MACE-MPA-0 (machine-learned potential) predicts that SnC [P4₂/mnm, tetragonal] (+1% uniaxial strain along [001]) has a strain-induced change in total energy of 0.745 meV/atom and a σ (uniaxial, tension positive) of 1.365 GPa.
PBEsol gives CaPdLiZn [R3m, rhombohedral] a single-crystal elastic constant C13 of 23.54 GPa, a single-crystal elastic constant C33 of 43.69 GPa, a single-crystal elastic constant C44 of 16.38 GPa, a direction-averaged Drude plasma frequency of 5.343 eV, a ħω_p,ab of 5.675 eV and a bare c-axis plasma frequency ωp,c of 4.607 eV.
r2SCAN+D3(BJ)-ATM gives AuCu [Pm-3m, cubic] an electronic density of states near the Fermi level (within about 0.2 eV) of 0.272 states/eV per atom, an average Fermi velocity of 13.10 10⁵ m/s and a total-energy difference E − E_I41/amd of -15.31 meV/atom.
r²SCAN predicts that LaNaOTe [P4/nmm, tetragonal] (on the lattice of LaNaOSe) has a mean nearest-neighbour distance of 2.637 Å and an avg. NN distance at the Te site (4 neighbors) of 2.897 Å.
r²SCAN gives WMoGe₄ [C2/m, monoclinic] a lowest ω_opt(Γ) (< 0 if imaginary) of 116.4 cm^-1.
LMBJ predicts that Sc2InN3 [P-3m1] (-0.5% uniaxial strain along [0001]) has a computed smallest direct gap of 2.951 eV.
r2SCAN+rVV10 gives Pb₃Sn₂SeTe₄ [I4mm, tetragonal] an average volume per atom of 32.3 Å3/atom.
vdW-DF2 predicts that PdCuSb2 [P-3m1] (remark: doubtful) has an average Fermi velocity of 6.975 10⁵ m/s.
r²SCAN predicts that Hf₄RhPd [P4/mmm, tetragonal] has a c-axis resistivity–mean free path product of 14.24 10⁻¹⁶ Ω m².
HSE06 gives K4CdAs2 [R-3m] (on the lattice of K4CdP2) a computed smallest direct gap of 1.506 eV.
r²SCAN gives TiSiO₄ [F-43m, cubic] (+1.5% biaxial strain in the (001) plane) a strain-induced change in total energy of 2.450 meV/atom and a mean biaxial stress (tension positive) of 1.345 GPa.
r²SCAN predicts that Mg₂Cd₄TeSSe₄ [C2/m, monoclinic] has a unit-cell edge length a of 6.942 Å, a b-axis lattice constant of 12.02 Å, a length of lattice vector c of 6.919 Å, a crystallographic density Dx of 5.941 g/cm3, a mean nearest-neighbour distance of 2.747 Å and a β angle of the conventional unit cell of 109.4 deg.
MACE-MPA-0 (machine-learned potential) predicts that HfZr₃P₂ [I4mm, tetragonal] has an average volume per atom of 18.0 Å3/atom.
PBEsol gives YLuV₂Se₈ [I-4, tetragonal] (-0.75% biaxial strain in the (001) plane) (remark: without LO-TO splitting) a top zone-centre optical mode of 345 cm^-1.
PBEsol gives CuSbTe [C2/c] a computed energy gap of 0.00 eV.
HSEsol predicts that Y₂ScCu [P4mm, tetragonal] has an electronic density of states near the Fermi level (within about 0.2 eV) of 0.947 states/eV per atom and an average Fermi velocity of 2.938 10⁵ m/s.